Simulation summary

Ga3IrCa (space group I4mm); DFT-LDA; mean density of states in a window of roughly ±0.2 eV centred on EF: 0.481 states/eV per atom
RuCrNbTa, film, in (110) orientation,, thickness of about 11 Å, with substitution of the outermost Cr by Ti; r²SCAN; mean density of states in a window of roughly ±0.2 eV centred on EF: 0.790 states/eV per atom
CuAg2Mg (space group I4/mmm); TM; mean density of states in a window of roughly ±0.2 eV centred on EF: 0.294 states/eV per atom; average band velocity magnitude at EF: 12.11 10⁵ m/s
CrMo4Ta3 (space group P4/mmm), (110) surface, 11.1 Å thick; HSE; mean density of states in a window of roughly ±0.2 eV centred on EF: 0.607 states/eV per atom